Task: estimate the r2SCAN+rVV10 result for glassy Ga0.2Ge0.35Sb0.15Te0.3 (remark: a learned potential made the glass).
Answer: mass density 5.471 g/cm³, elastic modulus 44.1 GPa, mean coordination 3.44, bond length (mean) 2.630 Å and per-atom formation energy -0.0107 eV/atom

Task: estimate the r2SCAN+rVV10 result for glassy Ge0.25Te0.55S0.2 (remark: a learned potential made the glass).
Answer: mass density 4.791 g/cm³, elastic modulus 19.0 GPa, mean coordination 2.57, bond length (mean) 2.553 Å and per-atom formation energy -0.0368 eV/atom

Q: What does r2SCAN+rVV10 give for amorphous Si33Ge5Se62 (remark: a learned potential made the glass)?
A: The mass density is 3.308 g/cm³, the elastic modulus is 14.2 GPa, the mean coordination is 2.74, the bond length (mean) is 2.320 Å and the per-atom formation energy is -0.343 eV/atom.

Task: estimate the r2SCAN+rVV10 result for amorphous Si95Zr5 oxide (remark: a learned potential made the glass).
Answer: mass density 2.352 g/cm³, elastic modulus 66.4 GPa, mean cation coordination number 4.04, bond length (mean) 1.644 Å and per-atom formation energy -2.98 eV/atom

Q: What does r2SCAN+rVV10 give for amorphous Pb50Bi25Ti25 oxide (remark: a learned potential made the glass)?
A: The mass density is 7.633 g/cm³, the elastic modulus is 42.5 GPa, the mean cation coordination number is 4.83, the bond length (mean) is 2.240 Å and the per-atom formation energy is -1.91 eV/atom.

Task: estimate the r²SCAN result for amorphous B40Mo38W12Nb10 (remark: a learned potential made the glass).
Answer: mass density 9.785 g/cm³, mean coordination 11.3, bond length (mean) 2.588 Å and per-atom formation energy -0.107 eV/atom

Task: estimate the r2SCAN+rVV10 result for glassy SiLaBOxNy (Si:La:B = 50:35:15, O:N = 92:8) (remark: a learned potential made the glass).
Answer: mass density 4.088 g/cm³, elastic modulus 73.9 GPa, mean cation coordination number 4.96, bond length (mean) 2.072 Å and per-atom formation energy -3.07 eV/atom

Q: What does r2SCAN+rVV10 give for glassy SiBOxNy (Si:B = 80:20, O:N = 70:30) (remark: a learned potential made the glass)?
A: The mass density is 2.394 g/cm³, the elastic modulus is 103 GPa, the mean cation coordination number is 3.78, the bond length (mean) is 1.626 Å and the per-atom formation energy is -2.24 eV/atom.

Q: What does r2SCAN+rVV10 give for glassy Ge0.23As0.21Se0.26S0.3 (remark: a learned potential made the glass)?
A: The mass density is 3.721 g/cm³, the elastic modulus is 18.9 GPa, the mean coordination is 2.67, the bond length (mean) is 2.343 Å and the per-atom formation energy is -0.160 eV/atom.

Task: estimate the r2SCAN+rVV10 result for glassy Al0.77B0.15Y0.08O1.5 (remark: a learned potential made the glass).
Answer: mass density 3.221 g/cm³, elastic modulus 141 GPa, mean cation coordination number 4.52, bond length (mean) 1.826 Å and per-atom formation energy -3.17 eV/atom

Q: What does r2SCAN+rVV10 give for glassy SiAlOxNy (Si:Al = 91:9, O:N = 10:90) (remark: a learned potential made the glass)?
A: The mass density is 3.025 g/cm³, the elastic modulus is 239 GPa, the mean cation coordination number is 4.04, the bond length (mean) is 1.747 Å and the per-atom formation energy is -1.25 eV/atom.

Q: What does r2SCAN+rVV10 give for glassy Zr0.5Ti0.33Si0.17O2 (remark: a learned potential made the glass)?
A: The mass density is 4.452 g/cm³, the elastic modulus is 115 GPa, the mean cation coordination number is 5.78, the bond length (mean) is 2.016 Å and the per-atom formation energy is -3.41 eV/atom.

Q: What does r²SCAN give for melt-quenched amorphous Fe0.56Co0.2P0.24 (remark: a learned potential made the glass)?
A: The mass density is 7.256 g/cm³, the mean coordination is 12.0, the bond length (mean) is 2.535 Å and the per-atom formation energy is -0.157 eV/atom.

Q: What does r2SCAN+rVV10 give for amorphous B50Si50 oxynitride with 15% N (remark: a learned potential made the glass)?
A: The mass density is 2.167 g/cm³, the elastic modulus is 57.3 GPa, the mean cation coordination number is 3.46, the bond length (mean) is 1.533 Å and the per-atom formation energy is -2.43 eV/atom.

Task: estimate the r2SCAN+rVV10 result for glassy Zn0.72W0.17Al0.11O1.395 (remark: a learned potential made the glass).
Answer: mass density 5.841 g/cm³, elastic modulus 84.0 GPa, mean cation coordination number 4.49, bond length (mean) 1.944 Å and per-atom formation energy -1.95 eV/atom

Q: What does r2SCAN+rVV10 give for glassy As0.34Te0.5Se0.16 (remark: a learned potential made the glass)?
A: The mass density is 5.214 g/cm³, the elastic modulus is 17.6 GPa, the mean coordination is 2.41, the bond length (mean) is 2.621 Å and the per-atom formation energy is 0.0845 eV/atom.